Calculated properties

## Tl2PdF3Cl (space group Amm2)
DFT-r2SCAN results
lowest zone-center optical phonon frequency (negative if imaginary): 25.33 1/cm

## tetragonal YPt2Ni (space group P4/mmm)
PET-OMat-S (machine-learned potential) results
lowest zone-center optical phonon frequency (negative if imaginary): 105.7 1/cm

## orthorhombic Sc5PTe4 (space group Immm)
PET-MAD-S 1.6 (machine-learned potential) results
lowest zone-center optical phonon frequency (negative if imaginary): 49.46 1/cm

## monoclinic PbGeSi4N8 (space group Pm)
GFN1-xTB (tight binding) results
lowest zone-center optical phonon frequency (negative if imaginary): 66.45 1/cm

## tetragonal Sr5Pt2Sn (space group I4/mcm)
DFT-PBEsol results
lowest zone-center optical phonon frequency (negative if imaginary): 53.39 1/cm

## LaSc5SiSe3S2 (space group Cm)
PET-OMat-S (machine-learned potential) results
lowest zone-center optical phonon frequency (negative if imaginary): 100.5 1/cm

## trigonal LiGeBiSe3 (space group P3m1)
DFT (LDA) results
lowest zone-center optical phonon frequency (negative if imaginary): 60.71 1/cm

## cubic hafnium oxysulfide (space group P2_13), uniaxial [001] strain of +1.5%
DFT-r2SCAN results
lowest zone-center optical phonon frequency (negative if imaginary): 105.3 1/cm
average high-frequency dielectric constant: 6.520
long-wavelength index of refraction (isotropic average): 2.553

## CaNiSi2 (space group R-3m)
PET-OMat-S (machine-learned potential) results
lowest zone-center optical phonon frequency (negative if imaginary): 120.6 1/cm

## trigonal Ba2SnTe3 (space group P-3m1)
PET-OMat-S (machine-learned potential) results
lowest zone-center optical phonon frequency (negative if imaginary): 32.30 1/cm

## triclinic C5H9NO3S (space group P1), pressure: 1.5 GPa
HSE06+D3(BJ) results
lowest zone-center optical phonon frequency (negative if imaginary): 80.19 1/cm

## rhombohedral HgZn3S3Te (space group R3m)
PET-OMat-S (machine-learned potential) results
lowest zone-center optical phonon frequency (negative if imaginary): 22.26 1/cm

## tetragonal Co2PtNi (space group P4/mmm)
EAM (force field) results
lowest zone-center optical phonon frequency (negative if imaginary): 150.5 1/cm

## monoclinic Lu4AlSiNO8 (space group P2_1/c)
DFT-PBEsol results
lowest zone-center optical phonon frequency (negative if imaginary): 50.38 1/cm

## Cs3NaNb4O12 (space group Im-3m)
DFT-PBEsol results
lowest zone-center optical phonon frequency (negative if imaginary): -296.0 1/cm

## tetragonal Nb2VMo (space group P4/mmm)
DFT-PBEsol results
lowest zone-center optical phonon frequency (negative if imaginary): 119.6 1/cm

## tetragonal FePt5Zn4 (space group P4/mmm)
MACE-MPA-0 (machine-learned potential) results
lowest zone-center optical phonon frequency (negative if imaginary): 39.38 1/cm

## Ti2WCr3 (space group P4/mmm)
DFT-PBEsol results
lowest zone-center optical phonon frequency (negative if imaginary): 86.22 1/cm

## orthorhombic MnFe3B4 (space group Pmm2)
DFT (LDA) results
lowest zone-center optical phonon frequency (negative if imaginary): 174.6 1/cm

## trigonal La2Au6Al (space group P-3m1)
MACE-MPA-0 (machine-learned potential) results
lowest zone-center optical phonon frequency (negative if imaginary): 39.42 1/cm

## cubic CeNi2In (space group Fm-3m)
DFT-r2SCAN results
lowest zone-center optical phonon frequency (negative if imaginary): -71.62 1/cm

## ZrAgGe (space group P4/nmm)
MACE-MPA-0 (machine-learned potential) results
lowest zone-center optical phonon frequency (negative if imaginary): 75.70 1/cm

## hexagonal TaNbC2 (space group P-6m2), pressure: 10 GPa
DFT-PBEsol results
lowest zone-center optical phonon frequency (negative if imaginary): 170.7 1/cm

## orthorhombic BaSeCl (space group Immm)
DFT-PBEsol results
lowest zone-center optical phonon frequency (negative if imaginary): 28.81 1/cm

## rhombohedral CaCrCl6 (space group R-3)
DFT-PBEsol results
lowest zone-center optical phonon frequency (negative if imaginary): 87.09 1/cm

## NiZnAs (space group P4/nmm)
PET-OMat-S (machine-learned potential) results
lowest zone-center optical phonon frequency (negative if imaginary): 91.44 1/cm

## La2Au3Sn6 (space group I4mm)
PET-OMat-S (machine-learned potential) results
lowest zone-center optical phonon frequency (negative if imaginary): -28.11 1/cm

## Ag2SiSe2S (space group Cmc21)
MACE-MPA-0 (machine-learned potential) results
lowest zone-center optical phonon frequency (negative if imaginary): 21.83 1/cm

## tetragonal Ag3Cu4 (space group I4/mmm)
EAM (force field) results
remark: doubtful: it relaxed to a cell whose proportions differ from the given one's by over 8%
lowest zone-center optical phonon frequency (negative if imaginary): 63.59 1/cm

## tetragonal Be2SnPbP4 (space group I-4)
PET-OMAD-S (machine-learned potential) results
lowest zone-center optical phonon frequency (negative if imaginary): 84.94 1/cm

## monoclinic C2H5Cl (space group P2_1/c), pressure: 3 GPa
r2SCAN+D3(BJ) results
remark: doubtful
lowest zone-center optical phonon frequency (negative if imaginary): 53.43 1/cm

## Hg2ZnO3 (space group Cmc21)
DFT-PBEsol results
lowest zone-center optical phonon frequency (negative if imaginary): 31.70 1/cm